Calculated properties

Formula	Space group	Functional	Result	experiment
Cs2AgMg2F7	I4/mmm	r2SCAN	m_h* (ab plane) 7.4 m_0	-
C17H15BrN2O2	P-1, #2	r2SCAN+rVV10 shifted to the HSE06 gap	threshold energy for direct absorption of 1 per micrometer 3.76 eV; calculated onset–gap separation (E_onset − E_gap) 0.00 eV; threshold energy for direct absorption of 10 per micrometer 3.89 eV; α_direct at λ = 589 nm 0.00 per μm; η_max of an ideal 0.5 μm thick solar cell (direct transitions only) 0.4 %	-
Zr3CoNi	C2/m	r2SCAN	average volume per atom 17.8 A^3/atom	-
MnNa2Ge2S6	Cc, #9	r2SCAN	m_h* (18° from c*) 3.8 m_0; b-axis hole effective mass 9.7 m_0; effective mass of holes at 18° to the a-axis 10 m_0	-
In2AsSe	R-3m, #166	r2SCAN	real relative permittivity (n² − k²) at 633 nm 8.6; imaginary relative permittivity (2nk) at 633 nm 6.0	-
Ca3Sn2Si4O14	C2/c	HSE06	calculated direct gap E_g^dir 4.35 eV; calculated E_g^SOC 4.35 eV; calculated E_g^dir (with SOC) 4.35 eV	-
BaMo2O5(SeO3)2	Cmc21	r2SCAN	electron band mass 3.60 m_0	-
CuAg2YF8	P-1, #2	r2SCAN+U	Ag atomic magnetic moment μ(Ag) -0.32 Bohr magnetons; Cu atomic magnetic moment μ(Cu) 0.77 Bohr magnetons	-
Pd14MnCr	P4/mmm, #123	r2SCAN	average volume per atom 14.8 A^3/atom	-
C8H23AgN2O5	P-1, #2	HSE06	calculated direct gap E_g^dir 5.14 eV; calculated E_g^SOC 5.10 eV	-
BiSn2Au2	P4/mbm, #127	r2SCAN	d_NN(Au–Au) 2.92 Å; nearest-neighbour Au–Sn distance 2.97 Å; nearest-neighbour Au–Bi distance 3.10 Å	-
PaIn2HgBr6	C2, #5	r2SCAN+rVV10	nearest-neighbour Hg–In distance 2.72 Å; nearest-neighbour Pa–Br distance 2.76 Å	-
merenskyite (palladium ditelluride)	-	HSE06	calculated energy band gap 0.00 eV	band gap = 0 eV (C6, a metal, no gap)
GaNi3Sc2	P63/mmc, #194	r2SCAN	mean Bader effective charge Q_B of Sc 1.50 e; mean Bader effective charge Q_B of Ni -0.85 e; mean Bader effective charge Q_B of Ga -0.44 e	-
Fe3Pd12Zn	P4/mmm	r2SCAN	electron occupation of the 3d subshell per iron atom 6.3; iron 3d band centre (filled states only, Fermi level at zero) -4.02 eV; electron occupation of the 4d subshell per palladium atom 9.3; palladium 4d band centre (filled states only, Fermi level at zero) -2.87 eV; electron occupation of the 3d subshell per zinc atom 10; zinc 3d band centre (filled states only, Fermi level at zero) -6.97 eV	-
Al4Fe5Ti	P4/mmm, #123	r2SCAN	electron occupation of the 3d subshell per titanium atom 2.9; titanium 3d band centre (filled states only, Fermi level at zero) -2.02 eV; electron occupation of the 3d subshell per iron atom 7.0; iron 3d band centre (filled states only, Fermi level at zero) -2.00 eV; electron occupation of the 3p subshell per aluminum atom 2.4; aluminum 3p band centre (filled states only, Fermi level at zero) -3.91 eV	-
Al2Ir2CoFeZr2	P-4m2, #115	r2SCAN	magnetic moment 0.00 Bohr magnetons per atom	-
Pd8As2P	C2/m, #12	r2SCAN	bare intraband plasma frequency ħω_p 3.80 eV; unscreened plasma energy (minimum over polarisation directions) 2.94 eV; lowest volume plasmon energy E_p 16.02 eV; plasmonic quality factor −ε_1/ε_2 at 633 nm 0.15; solar absorptance at zero transmittance 43 %; T_vis of a 10 nm film 28 %	-
Rh4MgY2Si3	P-4m2, #115	r2SCAN	C11 187 GPa; C12 143 GPa; C13 125 GPa; C33 182 GPa; C44 48.0 GPa; C66 73.5 GPa	-
Mn2Pd9Zn	P4/mmm	r2SCAN	bulk modulus B_0 164 GPa	-
FeRhCu2	I-4m2	r2SCAN	calculated energy band gap 0.00 eV	-
AuPt2Pd	R-3m, #166	r2SCAN	logarithmic volume derivative of the magnetic moment 1.91; modulus of hydrostatic compression 215 GPa	-
potassium dithioferrate	C2/c, #15	r2SCAN	electron occupation of the 3p subshell per potassium atom 6.0; occupied K 3p band center relative to the valence band maximum -13.64 eV; electron occupation of the 3d subshell per iron atom 6.3; occupied Fe 3d band center relative to the valence band maximum -3.65 eV; electron occupation of the 3p subshell per sulfur atom 4.9; occupied S 3p band center relative to the valence band maximum -2.55 eV	-
Am2CrSbO7	Imma, #74	r2SCAN+U	fully spin-polarised energy range at the top of the valence band 0.91 eV; energy of the other spin channel's band edge above the conduction band minimum 1.06 eV	-